Calculated properties

* rutile O2Ti, O diffusion via vacancies, ion charge: -2, path: the easiest: r²SCAN on a learned potential's paths diffusion energy barrier 1.08 eV
* B5Lu3O12 (Pmna, orthorhombic): r²SCAN with HSE06 band edges p-type limit of EF − EV 1.16 eV, depth of the n-type pinning level below EC 2.04 eV